{"compound": "beta-Si3N4 (0001) surface, 6.0 NH2/nm² + 6.0 NH/nm²", "system": "reaction N-H* + MoF6 → N-MoF5* + HF (first ligand exchange), surface supercell of 1.50 nm²", "method": "transition-state theory on r2SCAN+rVV10", "remark": "this method missed its lab check on barriers; a lower path may exist", "log10 of the reaction rate per free site in s⁻¹ from the gas at 1 Torr and 200 °C": 1.4, "log10 of the reaction rate per free site in s⁻¹ from the gas at 1 Torr and 300 °C": 1.2, "log10 of the reaction rate per free site in s⁻¹ from the gas at 1 Torr and 400 °C": 1.2, "lg(k/s⁻¹), adsorbed state → TS, at 100 °C": 0.1, "lg(k/s⁻¹), adsorbed state → TS, at 200 °C": 2.7, "lg(k/s⁻¹), adsorbed state → TS, at 300 °C": 4.5}
{"compound": "the Ir-rich antiphase boundary on (1 0 0) with displacement vector 1/2[1 -1 1] in CsCl-type IrAl", "method": "LAK + Landauer transport", "remark": "the same calculation in r2SCAN missed its lab check on pure metals' clean boundaries", "AR [fΩ m²]": 17.8, "⟨R⟩, average electron reflection probability [%]": 83.9, "ballistic Landauer conductance per unit area [×10¹⁵ S/m²]": 0.04715}
{"compound": "N occupying the oxygen site in underdense a-InGaZnO4 (ρ = 5.24 g cm⁻³)", "system": "oxygen site, original nearest neighbors: Zn 2.00 Å, In 2.04 Å, In 2.05 Å", "method": "hybrid DFT (HSE06)", "remark": "a learned potential made the glass; not checked against measurements, and a related check on crystals missed; one site in one model", "charge-state transition level (1+/1-) referenced to the VBM [eV]": 1.74}
{"compound": "Ru (0001), bare", "system": "reaction APTES → Si(OEt)2(C3H8N)* + OEt* (APTES = (3-aminopropyl)triethoxysilane), supercell area of 1.01 nm²", "method": "RPBE//r2SCAN+rVV10", "remark": "r2SCAN+rVV10 missed its lab check on barriers; crowded by its periodic images", "activation energy from the adsorbed state [eV]": 0.83, "transition-state energy relative to the separated reactants [eV]": 1.48}
{"compound": "Pca2_1 HfO2 (101) slab in vacuum (6 cation layers)", "system": "polarization along the c axis, (1×2) surface cell, 1 O²⁻ added to the positive side and 1 removed from the negative side per 73 Å²", "method": "LDA on r2SCAN+rVV10 geometries", "remark": "not checked against measurements", "surface energy σ (mean of both faces) [J m⁻²]": 2.00, "relative energy ΔE referenced to monoclinic P21/c bulk [meV per cation]": 805.7, "parent bulk phase energy with the monoclinic (P21/c) bulk set to zero [meV per cation]": 48.6, "ΔE per added surface charge pair vs. the bare slab (ΔE < 0 is favorable) [eV]": -1.763, "electron potential energy in vacuum outside the positive polar surface minus that outside the negative one [eV]": 0.24}
{"compound": "bare (111) slab of bixbyite-phase Y2O3", "system": "O atom (in ClMoO2; bonded to Mo) of reacted MoO2Cl2 (split into ClMoO2 (on O and Y) and Cl (on Y)), coverage = 0.52/nm2", "method": "HSE06 ΔSCF on r2SCAN+rVV10 geometries", "remark": "its lab check passed, but had no case like this; other products may be lower", "E_B(O 1s) (adsorbate-free surface E_vac = 0, calibrated to one experimental line) [eV]": 535.64, "O 1s binding energy shift relative to the substrate peak [eV]": 1.89}
{"compound": "atomic N adsorbed on Si-terminated CoSi2(111) precovered with 16.1 Si per nm²", "system": "A = 1.12 nm²", "method": "rev-vdW-DF2", "remark": "this method missed its lab check on clean surfaces; the surface itself rearranges", "E_f (vs. NH3(g), H2(g)) [eV]": 0.97, "ΔΔE_ads vs. clean surface (positive = weaker binding) [eV]": -0.26}
{"compound": "a-SiO2 with a surface OH coverage of 4.1 per nm²", "system": "reaction O-H* + TiCl4 → O-TiCl3* + HCl at a full inhibitor layer of acetic acid (bound by AcOH + OH* → C2H3O2* + H2O; 3.4 per nm²), supercell area 1.45 nm², p_gas = 10 Pa", "method": "transition-state theory on rev-vdW-DF2//r2SCAN+rVV10", "remark": "not checked against measurements; one patch of a glass that a learned potential made; the slab has a lower form; with estimated vibrations", "activation energy of the reaction from the adsorbed state, from the local Arrhenius slope at 250 °C [eV]": 1.42, "log10 k_fwd (k_fwd in s⁻¹, adsorbed reactant) at 250 °C": -0.6, "lg(k_rev/s⁻¹), T = 250 °C": 7.0, "log10 of the reaction probability per surface collision at 250 °C": -12.0}